DFT results

Calculations on 2H-tungsten(IV) sulfide (at 3 gigapascals) with PBEsol on HSE06 bands + spin-orbit coupling yield an electron mobility averaged over all directions at 300 K of 301.6 cm²/Vs, a 300 K electron mobility parallel to the basal plane of 294.1 cm²/Vs, a mobility of electrons parallel to the c axis at T = 300 K of 316.6 cm²/Vs, a hole mobility μh at 300 K (averaged over directions) of 1346 cm²/Vs, a mobility of holes parallel to the basal plane at T = 300 K of 1636 cm²/Vs and a hole drift mobility μp (∥ c, T = 300 K) of 766.6 cm²/Vs.

Calculations on half-Heusler TiPdGe ((110) plane strained biaxially by -1.5%) with PBEsol on HSE06 bands + spin-orbit coupling yield an electron mobility averaged over all directions at 300 K of 114.3 cm²/Vs, a mean electron mobility in the plane of strain at 300 K of 106.7 cm²/Vs, a μn (300 K, normal to strain plane) of 129.6 cm²/Vs, a hole mobility μh at 300 K (averaged over directions) of 107.2 cm²/Vs, a μp (∥ strained plane, avg., 300 K) of 140.2 cm²/Vs and a μh,⊥ (⊥ to strained plane, T = 300 K) of 41.31 cm²/Vs.

Calculations on α-silver gallate ((0001) plane strained biaxially by -2%) with PBEsol on HSE06 bands + spin-orbit coupling yield an electron mobility averaged over all directions at 300 K of 228.6 cm²/Vs, a mean electron mobility in the plane of strain at 300 K of 166.1 cm²/Vs, a μn (300 K, normal to strain plane) of 353.5 cm²/Vs, a hole mobility μh at 300 K (averaged over directions) of 37.67 cm²/Vs, a μp (∥ strained plane, avg., 300 K) of 37.45 cm²/Vs and a μh,⊥ (⊥ to strained plane, T = 300 K) of 38.09 cm²/Vs.

With PBEsol on HSE06 bands + spin-orbit coupling, we obtain for LiTaOsPb (F-43m, cubic) an electron mobility averaged over all directions at 300 K of 135.2 cm²/Vs and a hole mobility μh at 300 K (averaged over directions) of 130.1 cm²/Vs.

Calculations on InGa2P3 (I-4m2, tetragonal) ((001) plane strained biaxially by -1.5%) with PBEsol on HSE06 bands + spin-orbit coupling yield an electron mobility averaged over all directions at 300 K of 296.1 cm²/Vs, a mean electron mobility in the plane of strain at 300 K of 247.8 cm²/Vs, a μn (300 K, normal to strain plane) of 392.7 cm²/Vs, a hole mobility μh at 300 K (averaged over directions) of 351.6 cm²/Vs, a μp (∥ strained plane, avg., 300 K) of 365.5 cm²/Vs and a μh,⊥ (⊥ to strained plane, T = 300 K) of 323.8 cm²/Vs.

With PBEsol on HSE06 bands + spin-orbit coupling, we obtain for molybdenum dinitride (MoN2) (P-6m2, hexagonal) ((0001) plane strained biaxially by +1.5%) an electron mobility averaged over all directions at 300 K of 892.5 cm²/Vs, a mean electron mobility in the plane of strain at 300 K of 1062 cm²/Vs, a μn (300 K, normal to strain plane) of 553.1 cm²/Vs, a hole mobility μh at 300 K (averaged over directions) of 2479 cm²/Vs, a μp (∥ strained plane, avg., 300 K) of 1697 cm²/Vs and a μh,⊥ (⊥ to strained plane, T = 300 K) of 4042 cm²/Vs.

Calculations on GaAlAsSb (P3m1, trigonal) with PBEsol on HSE06 bands + spin-orbit coupling yield an electron mobility averaged over all directions at 300 K of 2191 cm²/Vs, a 300 K electron mobility parallel to the basal plane of 2459 cm²/Vs, a mobility of electrons parallel to the c axis at T = 300 K of 1654 cm²/Vs, a mean electron mobility in the plane of strain at 300 K of 2459 cm²/Vs, a μn (300 K, normal to strain plane) of 1654 cm²/Vs and a hole mobility μh at 300 K (averaged over directions) of 1319 cm²/Vs.

With PBEsol on HSE06 bands + spin-orbit coupling, we obtain for CdAlPSe (R3m) an electron mobility averaged over all directions at 300 K of 830.3 cm²/Vs, a 300 K electron mobility parallel to the basal plane of 758.2 cm²/Vs, a mobility of electrons parallel to the c axis at T = 300 K of 974.3 cm²/Vs, a hole mobility μh at 300 K (averaged over directions) of 101.7 cm²/Vs, a mobility of holes parallel to the basal plane at T = 300 K of 128.4 cm²/Vs and a hole drift mobility μp (∥ c, T = 300 K) of 48.21 cm²/Vs.